Calculated properties

Q: What does DFT (r2SCAN) give for MoN (molybdenum mononitride) in P6_3/mmc, No. 194 (biaxially strained by +2.4% in the (11-20) plane)?
A: The strain perpendicular to the (11-20) plane is -1.440 %.

Q: What does DFT (r2SCAN) give for ZnS in P3m1 (+2% biaxial strain in the (11-20) plane)?
A: The strain perpendicular to the (11-20) plane is -1.429 %.

Task: estimate the DFT-PBEsol result for ordered In0.5Al1.5NAs in P3m1, No. 156 (biaxially strained by +0.5% in the (11-20) plane).
Answer: strain perpendicular to the (11-20) plane -0.463 %

Q: What does DFT (r2SCAN) give for NaLiCdO2 in P3m1 (+3% biaxial strain in the (11-20) plane)?
A: The strain perpendicular to the (11-20) plane is -2.040 %.